DFT results

[r2SCAN+rVV10 with HSE06 band edges] SiC(110) [F-43m]/cubic Y3Al5O12(110) stack: valence band step from the substrate to the film = 1.75 eV, conduction band step from the substrate to the film = -2.27 eV
[r2SCAN+rVV10 with HSE06 band edges] Fm-3m YSb(100) on Fm-3m K2PdCl6(100) (remark: this method failed a lab check: a barrier's change between two metals on one substrate): n-type Schottky barrier = 0.467 eV, p-type Schottky barrier = 1.67 eV
[r2SCAN+rVV10] cubic LaB6(111)/tetragonal AlInAs2(100) [zincblende (110)] interface: shortest interfacial contact distance = 2.11 angstrom, interface dipole = -0.870 eV
[r2SCAN+rVV10 with HSE06 band edges] tetragonal AgIn5Se8(001)/cubic ZnSe(100) stack, fit 2: valence band step from the substrate to the film = -1.23 eV, conduction band step from the substrate to the film = -2.39 eV
[r2SCAN+rVV10] cubic InSb(110)/tetragonal Ag2BaGeS4(001) interface: ideal work of separation = 0.443 J/m², shortest interfacial contact distance = 2.70 angstrom, interface dipole = 0.0341 eV
[r2SCAN+rVV10] Re(0001)/TaN-terminated TaN(0001) (ε-TaN structure): ideal work of separation = 3.50 J/m², interfacial work of adhesion (bounded above by 2γ of the metal) = 3.50 J/m², Young's contact angle = 84.7 degrees, interfacial distance = 1.93 angstrom
[HSE06+SOC] In0.125Ga0.875As/GaAs0.75P0.25 on GaAs(001): conduction band step from the first layer to the second layer = 0.286 eV, valence band step from the second layer to the first layer = 0.131 eV, calculated bandgap of the first layer = 1.09 eV, calculated bandgap of the second layer = 1.51 eV
[r2SCAN+rVV10 with HSE06 band edges] rhombohedral ScAlCO(01-12) covered by fcc Pd(100) (remark: this method failed a lab check: a barrier's change between two metals on one substrate): n-type Schottky barrier = 1.04 eV, p-type Schottky barrier = 0.126 eV